DFT results

lithium metavanadate (LiVO3) (Cm, #8) by r2SCAN meta-GGA -> ΔHf -2.48 eV/atom
Sr2ThLi2Te5 (C2/m) by r2SCAN+SOC -> ΔHf -1.58 eV/atom
Ti3MoRu2 (Cmmm) by HSE06 hybrid DFT -> ΔHf -0.66 eV/atom
ZrPt2S3Se3 (P3m1, #156) by r2SCAN+rVV10 (remark: doubtful: it includes the strain energy of another functional's geometry) -> ΔHf -0.88 eV/atom
In4AlSb5 (I-4m2, #119) by r2SCAN meta-GGA -> ΔHf -0.24 eV/atom
Sc3GaInN5 (Imm2) by r2SCAN+SOC (remark: doubtful: it includes the strain energy of another functional's geometry) -> ΔHf -1.28 eV/atom
W2P3 (P-6m2, #187) by LAK -> ΔHf -0.33 eV/atom
Ti2CdC MAX phase by HSE06 hybrid DFT -> ΔHf -0.66 eV/atom
Sb3Al2AsN2P2 (Cm, #8) by AM05 (remark: doubtful: it includes the strain energy of another functional's geometry) -> ΔHf 0.02 eV/atom
Li2HfI6 (R-3, #148) by rev-vdW-DF2 (remark: doubtful: it includes the strain energy of another functional's geometry) -> ΔHf -1.37 eV/atom
CuPdP (F-43m) by DFT (PBEsol) -> ΔHf -0.25 eV/atom
TaTiC (Pmmn, #59) by r2SCAN meta-GGA -> ΔHf -0.68 eV/atom
Cd2Zn2SSe3 (P3m1, #156) by r2SCAN+D3(BJ) -> ΔHf -0.80 eV/atom
Ca2CuNi2 (Immm, #71) by AM05 -> ΔHf -0.10 eV/atom
MoAgGa2 (P4/mmm) by r2SCAN meta-GGA -> ΔHf 0.05 eV/atom
ZrWO4 (Pc, #7) by HSE06 hybrid DFT -> ΔHf -2.51 eV/atom
Sn2SiGeSe6 (R3, #146) by MACE-MPA-0 (machine-learned potential) -> ΔHf -0.23 eV/atom
Pb7Ge4Si (P3m1, #156) by HSE06 hybrid DFT -> ΔHf 0.35 eV/atom
Sc2AgF8 (C2/m, #12) by optB88-vdW -> ΔHf -3.38 eV/atom
Ca2Mg4SSe5 (P-1, #2) by DFT-LDA -> ΔHf -1.54 eV/atom
HgZnSe2 (P3m1, #156) by HSE06 hybrid DFT -> ΔHf -0.56 eV/atom
ScRu2RhB2 (Cmmm, #65) by r2SCAN meta-GGA -> ΔHf -0.58 eV/atom
Ca4Mg4SeSTe6 (Pm) by r2SCAN+D3(BJ) (remark: doubtful: it includes the strain energy of another functional's geometry) -> ΔHf -1.47 eV/atom
Zr6NiIn2 (P-62m) by PET-OMat-S (machine-learned potential) -> ΔHf -0.27 eV/atom